Q: What does r2SCAN meta-GGA give for CaNb2O6 [Pbcn]?
A: The orientation-averaged linear expansion coefficient α(300 K) is 8.5 ppm/°C, the linear thermal expansivity α averaged over the range 300–1000 K is 9.7 ppm/°C, the full-QHA average linear expansion coefficient α at 300 K is 8.8 ppm/°C, the mean Gruneisen coefficient γ(300 K) is 1.00, the isochoric temperature derivative of pressure at 300 K is 2.5 MPa/K and the volumetric expansion from zero-point vibrations relative to the static lattice is 0.68 % of volume.

Q: What does r2SCAN meta-GGA give for theta-Al2O3 [C2/m, monoclinic]?
A: The orientation-averaged linear expansion coefficient α(300 K) is 4.5 ppm/°C, the linear thermal expansivity α averaged over the range 300–1000 K is 6.4 ppm/°C, the full-QHA average linear expansion coefficient α at 300 K is 4.6 ppm/°C, the mean Gruneisen coefficient γ(300 K) is 0.96, the isochoric temperature derivative of pressure at 300 K is 2.7 MPa/K and the volumetric expansion from zero-point vibrations relative to the static lattice is 0.85 % of volume.
In the lab, Al2O3 (R-3c) shows a linear thermal expansion coefficient of 8 10⁻⁶/K (dense ceramic). In the lab, Al2O3 (α-Al2O3 (trigonal), R-3c) shows a Grüneisen parameter of 1.274 (single crystal, 300 K, from Hill average bulk modulus, resonance).

Task: estimate the r2SCAN meta-GGA result for Al3Mn2 [P4132, cubic].
Answer: orientation-averaged linear expansion coefficient α(300 K) 16.9 ppm/°C, linear thermal expansivity α averaged over the range 300–1000 K 18.4 ppm/°C, full-QHA average linear expansion coefficient α at 300 K 18.2 ppm/°C, electronic thermal expansion coefficient αel 0.1 ppm/°C, mean Gruneisen coefficient γ(300 K) 1.54 and isochoric temperature derivative of pressure at 300 K 4.1 MPa/K

Task: estimate the r2SCAN meta-GGA result for La2MoO6 [I41/acd, tetragonal].
Answer: orientation-averaged linear expansion coefficient α(300 K) 10.2 ppm/°C, linear thermal expansivity α averaged over the range 300–1000 K 11.2 ppm/°C, full-QHA average linear expansion coefficient α at 300 K 10.8 ppm/°C, mean Gruneisen coefficient γ(300 K) 1.43, isochoric temperature derivative of pressure at 300 K 3.1 MPa/K and volumetric expansion from zero-point vibrations relative to the static lattice 0.59 % of volume